Calculated properties

Calculations on the second intermediate in the aqueous cleavage of the Si-N bond of Si(NH2)2F-NHSiH3 (a cluster model of silicon nitride) by HF2⁻ (3 further explicit waters, etchant at 1 mol/L, associative path; at this point: adduct) with B3LYP-D4/C-PCM yield a Si–N distance to the leaving group of 1.831 Å.

Calculations on the first transition state in the aqueous cleavage of the Si-N bond of Si(NHSiH3)3-NH2 (a cluster model of silicon nitride) by water (3 further explicit waters, in pure water, associative path; at this point: Si-O forms) with B3LYP-D4/C-PCM yield a Si–N distance to the leaving group of 1.838 Å, a magnitude of the imaginary wavenumber of 112 cm-1, a Si-O distance (forming bond) of 2.619 Å and an angle θ between the incipient bond and the bond to the leaving group (LG) of 75 °.

Calculations on the third intermediate in the aqueous cleavage of the Si-N bond of Si(OH)3-NHSiF3 (a cluster model of silicon nitride) by HF2⁻ (3 further explicit waters, etchant at 1 mol/L, associative path; at this point: adduct) with B3LYP-D4/C-PCM yield a Si–N distance to the leaving group of 2.107 Å, a new-bond length d(Si–F) of 1.681 Å and an angle of the new bond relative to the bond to the leaving group of 176 °.

With B3LYP-D4/C-PCM, we obtain for the second intermediate in the aqueous cleavage of the Si-N bond of Si(NHSiH3)(OSiH3)(OH)-NHSiH3 (a cluster model of silicon oxynitride) by water (helped by H3PO4) (3 further explicit waters, etchant at 1 mol/L, associative path; at this point: adduct) a Si–N distance to the leaving group of 2.068 Å.

Calculations on the second transition state in the aqueous cleavage of the Si-N bond of Si(CH3)(OH)2-NHSiH3 (a cluster model of SiCN) by water (3 further explicit waters, in pure water, associative path; at this point: Si-N breaks and 2 H transfers) with B3LYP-D4/C-PCM yield a Si–N distance to the leaving group of 2.023 Å and a magnitude of the imaginary wavenumber of 928 cm-1.

With B3LYP-D4/C-PCM, we obtain for the sixth transition state in the aqueous cleavage of the Si-N bond of Si(NH2)F2-N(SiH3)2 (a cluster model of silicon nitride) by HF2⁻ (3 further explicit waters, etchant at 1 mol/L, associative path; at this point: Si-N breaks) a Si–N distance to the leaving group of 2.544 Å and a magnitude of the imaginary wavenumber of 98 cm-1.

Calculations on the third transition state in the aqueous cleavage of the Si-N bond of Si(NH2)2F-NHSiH3 (a cluster model of silicon nitride) by water (helped by H2PO4⁻) (3 further explicit waters, etchant at 1 mol/L, associative path; at this point: H transfer) with B3LYP-D4/C-PCM yield a Si–N distance to the leaving group of 1.721 Å and a magnitude of the imaginary wavenumber of 440 cm-1.

With B3LYP-D4/C-PCM, we obtain for the second transition state in the aqueous cleavage of the Si-N bond of Si(OH)3-NHSiH3 (a cluster model of silicon nitride) by acetic acid (3 further explicit waters, etchant at 1 mol/L, associative path; at this point: Si-N breaks) a Si–N distance to the leaving group of 2.472 Å and a magnitude of the imaginary wavenumber of 143 cm-1.

Calculations on the third transition state in the aqueous cleavage of the Si-N bond of Si(NHSiH3)2F-NHSiH3 (a cluster model of silicon nitride) by F⁻ with NH4⁺ (3 further explicit waters, etchant at 1 mol/L, its parts already together, associative path; at this point: Si-N breaks) with B3LYP-D4/C-PCM yield a Si–N distance to the leaving group of 2.608 Å and a magnitude of the imaginary wavenumber of 93 cm-1.

With ωB97X-D3(BJ), we obtain for gaseous Si(NMe2)(OMe)2⁻ (singlet, anion of: (dimethylamido)dimethoxosilicon) a Si-N internuclear distance of 1.796 Å, a minimum Si–O distance between central atom and ligand of 1.741 Å, a maximum centre-to-ligand Si–O distance of 1.752 Å, a N-Si-O bond angle of 98 ° and an oxygen–silicon–oxygen angle of 94 °.

Calculations on the third transition state in the aqueous cleavage of the Si-N bond of Si(NH2)2-NH in the ring Si(NH2)2NH(SiH2NH)2 (a cluster model of silicon nitride) by water (3 further explicit waters, in pure water, associative path; at this point: Si-N breaks and H transfer) with B3LYP-D4/C-PCM yield a Si–N distance to the leaving group of 2.059 Å and a magnitude of the imaginary wavenumber of 305 cm-1.

Calculations on the second transition state for cleavage of the Si–N bond in the SiCN cluster model Si(CH3)(OH)2-NHSiH3 by HF2⁻ in water (3 further explicit waters, etchant at 1 mol/L, associative path; at this point: Si-N breaks) with B3LYP-D4/C-PCM yield a Si–N distance to the leaving group of 2.421 Å and a magnitude of the imaginary wavenumber of 144 cm-1.

Calculations on the first intermediate in the aqueous cleavage of the Si-N bond of Si(NH2)3-NH2 (a cluster model of silicon nitride) by F⁻ (3 further explicit waters, etchant at 1 mol/L, associative path; at this point: adduct) with B3LYP-D4/C-PCM yield a Si–N distance to the leaving group of 1.852 Å, a new-bond length d(Si–F) of 1.795 Å and an angle of the new bond relative to the bond to the leaving group of 176 °.

Calculations on the first transition state in the aqueous cleavage of the Si-N bond of Si(NH2)3-NHSiH3 (a cluster model of silicon nitride) by HF with acetic acid (3 further explicit waters, etchant at 1 mol/L, its parts already together, associative path; at this point: Si-F forms) with B3LYP-D4/C-PCM yield a Si–N distance to the leaving group of 1.704 Å, a magnitude of the imaginary wavenumber of 92 cm-1, a Si-F distance (forming bond) of 2.387 Å and an angle θ between the incipient bond and the bond to the leaving group (LG) of 79 °.

Calculations on the fifth transition state in the aqueous cleavage of the Si-N bond of SiF3-N(SiH3)2 (a cluster model of silicon nitride) by H2SO4 (3 further explicit waters, etchant at 1 mol/L, its parts already together, associative path; at this point: Si-N breaks) with B3LYP-D4/C-PCM yield a Si–N distance to the leaving group of 2.884 Å and a magnitude of the imaginary wavenumber of 52 cm-1.

With ωB97X-D3(BJ), we obtain for the reactant complex of the gas-phase reaction Si(CH3)2(N(CH3)2)2 + Si(O)(OSiH3)2 → Si(CH3)2(N(CH3)2)(OSi(OSiH3)2(N(CH3)2)) (singlet; second reactant: a molecular model of a silanone, which is an Si=O; surface modeled: silica) a r(Si–N) of the scissile bond of 1.87 Å, a Si-N MBO (bond broken on reaction) of 0.71, a r(Si–O) for the bond made in the reaction of 3.17 Å, a Mayer bond index of the Si-O bond that the reaction creates of 0.06, a r(Si–N) for the bond made in the reaction of 1.88 Å and a Mayer bond index of the Si-N bond that the reaction creates of 0.71.

With B3LYP-D4/C-PCM, we obtain for the third transition state in the aqueous cleavage of the Si-N bond of Si(NHSiH3)F2-NHSiH3 (a cluster model of silicon nitride) by HF with H3O⁺ (3 further explicit waters, etchant at 1 mol/L, its parts already together, associative path; at this point: H transfer) a Si–N distance to the leaving group of 1.836 Å and a magnitude of the imaginary wavenumber of 928 cm-1.

Calculations on the second transition state in the aqueous cleavage of the Si-N bond of Si(OSiH3)2(NH2)-NHSiH3 (a cluster model of silicon oxynitride) by HF (3 further explicit waters, etchant at 1 mol/L, associative path; at this point: Si-O forms) with B3LYP-D4/C-PCM yield a Si–N distance to the leaving group of 1.739 Å, a magnitude of the imaginary wavenumber of 46 cm-1, a Si-O distance (forming bond) of 2.530 Å and an angle θ between the incipient bond and the bond to the leaving group (LG) of 172 °.

With B3LYP-D4/C-PCM, we obtain for the second saddle point along the path for aqueous-phase Si–N cleavage by HF2⁻ in a Si(NH2)3–NHSiH3 cluster representing silicon nitride (3 further explicit waters, etchant at 1 mol/L, associative path; at this point: H transfer) a Si–N distance to the leaving group of 1.837 Å and a magnitude of the imaginary wavenumber of 251 cm-1.

With B3LYP-D4/C-PCM, we obtain for the third intermediate in the aqueous cleavage of the Si-N bond of Si(NHSiH3)2(OH)-NHSiH3 (a cluster model of silicon nitride) by NH2OH (by its O) (3 further explicit waters, etchant at 1 mol/L, associative path; at this point: adduct) a Si–N distance to the leaving group of 2.013 Å.

Calculations on the first transition state in the aqueous cleavage of the Si-N bond of Si(NH2)3-NHSiH3 (a cluster model of silicon nitride) by HCl (3 further explicit waters, etchant at 1 mol/L, its parts already together, associative path; at this point: Si-Cl forms) with B3LYP-D4/C-PCM yield a Si–N distance to the leaving group of 1.899 Å, a magnitude of the imaginary wavenumber of 102 cm-1, a Si-Cl distance (forming bond) of 2.746 Å and an angle θ between the incipient bond and the bond to the leaving group (LG) of 179 °.

Calculations on the first intermediate of Si-N bond cleavage by OH⁻ in the silicon nitride cluster model SiF3-NH2 in aqueous solution (3 further explicit waters, etchant at 1 mol/L, associative path; at this point: adduct) with B3LYP-D4/C-PCM yield a Si–N distance to the leaving group of 1.695 Å, a new-bond length d(Si–O) of 1.850 Å and an angle of the new bond relative to the bond to the leaving group of 92 °.

With ωB97X-D3(BJ), we obtain for the product complex of the gas-phase reaction Si(CH3)3(N(CH3)2) + Si(OCH3)(OSiH3)3 → Si(CH3)3(OCH3) + Si(OSiH3)3(N(CH3)2) (singlet; second reactant: a molecular model of a methoxy group; surface modeled: silica) a r(Si–N) of the scissile bond of 4.22 Å, a Si-N MBO (bond broken on reaction) of 0.00, a r(Si–O) of the scissile bond of 3.43 Å, a Si-O MBO (bond broken on reaction) of 0.00, a r(Si–O) for the bond made in the reaction of 1.66 Å and a Mayer bond index of the Si-O bond that the reaction creates of 1.04.

With B3LYP-D4/C-PCM, we obtain for the intermediate in the aqueous cleavage of the Si-N bond of Si(OH)3-NH2 (a cluster model of silicon nitride) by F⁻ (no further explicit waters, etchant at 1 mol/L, associative path; at this point: adduct) a Si–N distance to the leaving group of 2.049 Å, a new-bond length d(Si–F) of 1.758 Å and an angle of the new bond relative to the bond to the leaving group of 169 °.